crystal, symmetry, system, method, remark, V/N [A^3/atom]
BeHg3S2Se2, Fmm2, -, r2SCANh, -, 23.9
Ta2Al3Sn, Fmmm, -, PBEsol, -, 21.4
NaSbTe2, P4mm, -, r²SCAN, -, 32.3
vanadium(IV) sulfide (VS2), R3m, -, LDA, doubtful, 15.6
discandium carbide (Sc2C), Fd-3m, -, r²SCAN, -, 17.8
CuIn, P63/mmc, -3% uniaxial strain along [1-100], PBEsol, -, 18.1
Be2ZnSSe2, Cmc2_1, -, r²SCAN, -, 17.9
BaAuZn2Si, I4mm, -, r²SCAN, -, 21.4